HISS predicts that a 2D form of monoclinic Bi3SbS2Te4 in #6 (2L) (remark: doubtful) has an IP of 5.12 eV.
SG4 predicts that Ag3Cu in P63/mmc has a ΔEf of 0.08 eV/atom.
HSE predicts that tetragonal ScMo2Al4 in #139 has a ΔEf of -0.42 eV/atom.
MACE-MPA-0 (machine-learned potential) gives tetragonal ZrScCo4Al2 in #123 a ΔEf of -0.43 eV/atom.
r²SCAN gives Zr on the Ca site (Zr_{Ca}) in orthorhombic CaMgNi2In4 in #38 (sublattice concentration 1/4) an electronic DOS in a window of about ±0.4 eV centered on the Fermi energy of 0.425 states/eV per atom.
LDA predicts that the (311) surface of alpha-Sn in Fd-3m (9.9 Å film, hydrogen-capped) has an electron affinity χ of 4.19 eV.
BEEF-vdW predicts that vanadium on the Ta site in trigonal HfTaSnSe6 in #156 (sublattice concentration 1/4) (remark: doubtful: the average over energy may be far from the value at the Fermi level itself, and can even change the other way) has an electronic DOS in a window of about ±0.4 eV centered on the Fermi energy of 0.227 states/eV per atom and an electron spin polarization in an energy window around EF of 25.24 %.
GAM predicts that the (001) face of monoclinic Ba2Cu4Zn5 in #12 (slab thickness = 12.4 Å) has a vacuum work function of 3.02 eV.
HISS+SOC predicts that a sheet of Sb2OSSe in C2/m (2 layers) has a calculated bandgap of 2.34 eV.
GGA-PBEsol predicts that rhombohedral Cd2HfTiO6 in #146 has a ΔEf of -2.48 eV/atom.
r²SCAN predicts that the (10-10) surface of Ta2Mn3Si in P63/mmc (8.3 Å film) (remark: doubtful) has an E_surf of 2.84 J/m².
AM05 predicts that tetragonal SnSTe in #109 has an electronic DOS in a window of about ±0.4 eV centered on the Fermi energy of 0.365 states/eV per atom.